Formula; Space group; Functional; Harmonic mean of the directional hole effective masses [m_e]
ZnCdMg2Se3S; Amm2, orthorhombic; r²SCAN+D3(BJ)-ATM; 0.440